PbLiF3 (Pm-3m); r²SCAN, under hydrostatic pressure; hydrostatic bulk modulus 92 GPa
Cu2Ba3S2F4 (Cmmm); r²SCAN, under hydrostatic pressure; hydrostatic bulk modulus 47 GPa